First-principles data

Compound	Symmetry	Case	Method	Calculated band-gap energy [eV]
chalcopyrite CuBSe<sub>2</sub>	I-42d, #122	-1.5% biaxial strain parallel to (100)	HISS+SOC	2.59
Sn<sub>4</sub>S<sub>6</sub>TeSe	Pm, #6	-	SCAN+rVV10	0.00